Calculated properties

Compound & Symmetry & Functional & Total magnetic moment per atom [Bohr magnetons per atom] \\
\hline
CuZn2InSe4 & I-4 & DFT (r2SCAN) & 0.0 \\
Ga2GeO5 & Pnnm & r2SCAN+rVV10 & 0.0 \\
Pt$_{5}$Cu$_{6}$ & P1, No. 1 & DFT (r2SCAN) & 0.0 \\
FeIrBr$_{6}$ & P-31c, No. 163 & r2SCAN+U+rVV10 & 0.0 \\
SrLa2Fe6Si6 & I4/mmm & DFT (r2SCAN) & 0.0 \\
MgZr$_{3}$Zn$_{4}$ & Im-3m, No. 229 & DFT (r2SCAN) & 0.0 \\
Sr6PbO8 & Fm-3m & hybrid DFT (HSE06) & 0.0 \\
Sr$_{2}$TeS & P4/mmm, No. 123 & r2SCAN+rVV10 & 0.0 \\
Gd2HfN3 & C2/m & DFT (r2SCAN) & 0.0 \\
Mg$_{3}$Zr$_{5}$ & Pmm2, No. 25 & DFT (r2SCAN) & 0.0 \\
2H-AuAlO$_{2}$ & - & r2SCAN+rVV10 & 0.0 \\
osmium disilicide & Cmce, No. 64 & DFT (r2SCAN) & 0.0 \\
Ag$_{2}$GaAlO$_{4}$ & Pc, No. 7 & hybrid DFT (HSE06) & 0.0 \\
ScZrN$_{2}$ & P4/mmm, No. 123 & r2SCAN+rVV10 & 0.0 \\
Al$_{8}$SnO$_{14}$ & Pmc2$_{1}$, No. 26 & DFT (r2SCAN) & 0.0 \\
Si$_{16}$SeS$_{31}$ & C2, No. 5 & B3LYP & 0.0 \\